Computed values

- monoclinic hafnium(IV) oxide, S_O-Nb_Hf associate, charge 0, spin 1/2, on the O site with 3 Hf at a mean 2.08 Å, about C1 symmetry, nucleus: Nb with 6 O at 2.09 to 2.23 Å and 1 S at 2.31 Å, part of the defect and with the most spin: DD-PBE0 on HSE06 geometries (remark: transition-metal guests' couplings missed their lab check; the orbital term is left out, and may be large) axial part (A∥ − A_iso)/2 of the niobium-93 hyperfine tensor -90.4 MHz